Computed values

* rhombohedral W2ZnLa2Pb2O12 (space group R-3): DFT-HSE06 calculated band gap 4.1 eV